Simulation summary

PBE+D3(BJ) run on InAlCO (space group P3m1) finished: electronic density of states near the Fermi level (within about 0.2 eV) = 0.135 states/eV per atom